{"formula": "second transition state in the aqueous cleavage of the Ge-H bond of Ge(GeH3)3-H (a cluster model of germanium) by OH⁻ with N(CH3)4⁺", "case": "3 further explicit waters, etchant at 1 mol/L, its parts already together, direct path with no adduct; at this point: H transfer", "xc": "B3LYP-D4/C-PCM", "d(Ge–H) for the bond to the leaving group [angstrom]": 3.370, "magnitude of the imaginary wavenumber [cm-1]": 1305}